Computed values

S [P3<sub>1</sub>21]
functional: r2SCAN meta-GGA
density: 1.941 g/cm³
mean distance to the nearest neighbour: 2.061 Å
lattice constant c: 4.380 Å
mean distance from the S site to its 2 nearest neighbours: 2.061 Å
expt.: S (octahedral (orthorhombic), Fddd): density 2.07 g/cm³ (273 K)

Rh2O3(II)-type In<sub>2</sub>O<sub>3</sub>, -1% biaxial strain in the (100) plane
functional: PET-MAD-S 1.6 (machine-learned potential)
energy relative to the unstrained cell: 2.150 meV/atom
mean in-plane stress, positive in tension: -2.800 GPa

TiSnSSe3, sheet, +2% uniaxial strain along a shortest lattice vector, other dimensions held
functional: PET-OMAD-S (machine-learned potential)
lowest optical phonon at the zone centre (negative if imaginary): 52.08 cm⁻¹

ScInAl<sub>2</sub>N<sub>4</sub> [P3m1], -2.25% biaxial strain in the (11-20) plane
functional: rSCAN
theoretical band gap: 2.2 eV

Ge3Si3N8 [R3], +3% shear strain between [0001] and [11-20]
functional: PET-OMat-S (machine-learned potential)
energy relative to the unstrained cell: 3.287 meV/atom
shear stress: 3.251 GPa

TlScTe<sub>2</sub> [P4/mmm], on the lattice of TlGaTe2
functional: DFT (PBE)
remark: doubtful
density of states within about 0.2 eV of the Fermi level: 0.776 states/eV per atom
mean Fermi velocity: 4.025 10⁵ m/s

HfGe<sub>2</sub>SiO<sub>8</sub> [Pmmm]
functional: DFT (PBE)
remark: without LO-TO splitting
highest zone-center phonon: 875 cm-1

In<sub>3</sub>Al<sub>4</sub>P<sub>3</sub>As<sub>4</sub> [R3m], -1.6% uniaxial strain along [0001]
functional: DFT (PBEsol)
lattice constant a: 4.084 Å
lattice constant c: 68.84 Å
density: 4.233 g/cm³
mean distance to the nearest neighbour: 2.444 Å
shortest distance from P to its first shell of neighbours: 2.339 Å
longest distance from P to its first shell of neighbours: 2.537 Å

Cr<sub>5</sub>PtNi<sub>4</sub> [P4/mmm]
functional: SevenNet-0 (machine-learned potential)
bulk modulus: 244 GPa

MoOSe [P4/nmm]
functional: LDA (VWN)
density of states within about 0.2 eV of the Fermi level: 0.569 states/eV per atom

TeCrO6 [No. 38], same cell size and shape as WCrO6
functional: rev-vdW-DF2
remark: doubtful
density of states within about 0.2 eV of the Fermi level: 0.178 states/eV per atom

SrCaPt<sub>3</sub>O<sub>8</sub> [R3m], -0.8% uniaxial strain along [11-20]
functional: DFT (PBE)
lattice constant a: 6.351 Å
lattice constant c: 15.83 Å
density: 7.618 g/cm³
mean distance to the nearest neighbour: 2.093 Å
shortest distance from Sr to its first shell of neighbours: 2.390 Å
longest distance from Sr to its first shell of neighbours: 2.543 Å

ordered GaP<sub>0.5</sub>As<sub>0.5</sub> [P3m1]
functional: PBEsol+D3(BJ)
remark: without LO-TO splitting
highest zone-center phonon: 365 cm-1

CaPd5 [P6/mmm], +1.6% biaxial strain in the (0001) plane
functional: DFT (PBEsol)
density of states within about 0.2 eV of the Fermi level: 0.859 states/eV per atom
energy relative to the unstrained cell: 5.902 meV/atom
mean in-plane stress, positive in tension: 3.346 GPa

LaTiGe [P4/nmm], on the lattice of YTiGe
functional: DFT (PBE)
density of states within about 0.2 eV of the Fermi level: 1.118 states/eV per atom

SnZnO<sub>2</sub> [P4mm]
functional: mBJ
electron effective mass: 0.57 m_e

K<sub>2</sub>AuAlI<sub>6</sub> [P4/mmm], at 6 GPa
functional: DFT (PBE)
volume: 33 Å³/atom

CsMoIn2F6 [Fm-3m]
functional: r2SCAN meta-GGA
largest spin moment on one atom: 2.549 μB

Re2S3Se, sheet
functional: DFT (PBEsol)
density of states within about 0.2 eV of the Fermi level: 0.283 states/eV per atom

ordered Si<sub>0.5</sub>Ge<sub>0.5</sub> [P6<sub>3</sub>mc], on the lattice of SiSn
functional: GFN1-xTB (tight binding)
bulk modulus: 62 GPa

KAu<sub>4</sub>In<sub>6</sub> [P-6m2]
functional: r2SCAN meta-GGA
formation energy: -0.3 eV/atom

Sb4Se3Te3, sheet, -3% biaxial strain in its plane
functional: DFT-LDA
electron affinity: 4.5 eV

K<sub>2</sub>AuInI<sub>6</sub> [P4/mmm]
functional: PET-OMat-S (machine-learned potential)
formation energy: -0.8 eV/atom

MnFeGa<sub>2</sub>F<sub>10</sub> [C2/m], +3% biaxial strain in the (001) plane
functional: r2SCAN meta-GGA
magnetic moment: 0.6 μB/atom